{"formula": "InN", "sg": "F-43m", "case": "-4.5% biaxial strain in the (110) plane, other dimensions held", "xc": "HSE06", "calculated minimum vertical band gap [eV]": 0.770, "E_strained − E_unstrained [meV atom⁻¹]": 75.44, "mean in-plane stress (negative in compression) [GPa]": -18.65, "experiment": "unstrained InN (zincblende, F-43m): band gap 0.61 eV (direct)"}
{"formula": "tetragonal tin monoxide", "case": "-2% uniaxial strain parallel to [110]", "xc": "rVV10", "E_strained − E_unstrained [meV atom⁻¹]": 3.652, "axial stress under uniaxial loading (tensile positive) [GPa]": -3.146}
{"formula": "Ag₂SbOF₅", "sg": "Imm2", "xc": "PBEsol", "remark": "doubtful", "average high-frequency dielectric constant": 2.625, "directionally averaged long-wavelength refractive index": 1.620}
{"formula": "LaTaN₂O", "sg": "Ima2", "xc": "WC", "m_h* (harmonic average over directions) [mₑ]": 1.500}
{"formula": "ScNb₂Al₄", "sg": "I4/mmm", "xc": "MS2", "formation energy from the elements [eV/atom]": -0.4}
{"formula": "Na₂ScInBr₆", "sg": "R3", "xc": "PET-MAD-S 1.6 (machine-learned potential)", "frequency of the lowest Γ-point optical mode (negative values denote imaginary frequencies) [cm^-1]": 38.57}
{"formula": "Sr₂HfS₄", "sg": "I4/mmm", "xc": "LDA", "formation energy from the elements [eV/atom]": -2.0}
{"formula": "BaNiO₃ (barium nickelate)", "sg": "P6₃mc", "case": "+2% isotropic strain within the (0001) plane", "xc": "PBEsol", "remark": "doubtful", "ε(0)": 25}